Calculated properties

AcTe (Fm-3m) was studied in DFT (PBE), where its volume equals 37.5 Å³ per atom.
SrS2 (I4/mcm) was studied in r2SCAN meta-GGA, where its density equals 3.49 g/cm³, its energy above competing phases equals 22 meV/atom and its cohesive energy equals 4.19 eV/atom.
Within r2SCAN+rVV10, Ag3TaSe4 (P-43m) is found to have a net moment of 0.00 μB per atom.
Within VASP (PBEsol with hybrid band edges), MoS2:P (15% WS2, [P] = 10^17.85 cm⁻³, growth temperature 650 °C, anion share 0.67) (remark: in holes, at the solubility limit) is found to have a log10 of the doping limit per cm³ of 15.81.
Within VASP (PBE), the +2%-strained Ag(100) surface at 272 K under an incident Ag flux of 0.1 ML/s is found to have a terrace barrier of 0.470 eV, a descent barrier of 0.600 eV, a log10 of the islands per cm² of 12.52, a seed left bare at 1 ML of 31.1 % and an atoms swapped into the seed of 0.0 %.
Within r2SCAN+rVV10, TaVO5 (Pnma) is found to have a net moment of 0.00 μB per atom.
PbThSe3 (Pnma) was studied in HSE06 hybrid DFT, where its computed least direct gap equals 1.98 eV.
Within r2SCAN meta-GGA, ErScOS2 (P4/nmm) (remark: 4f moments left out) is found to have a net moment of 0.00 μB per atom.
Rh2B (I4/mcm) was studied in DFT (PBE), where its volume equals 11.3 Å³ per atom.
NbO2Br (Ama2) was studied in HSE06 hybrid DFT, where its computed band gap equals 2.65 eV.
a zb-BP layer (thickness d = 20 µm, doping N = 2 × 10¹⁵ cm⁻³) was studied in VASP (mBJ) (remark: an upper limit), where its log10 of the tunnelling current at breakdown equals -20 A/cm².
LaGeTe (I4/mmm) was studied in r2SCAN+rVV10, where its density equals 6.62 g/cm³, its energy above competing phases equals 208 meV/atom, its cohesive energy equals 4.70 eV/atom and its states at Fermi level equals 0.71 per eV per atom.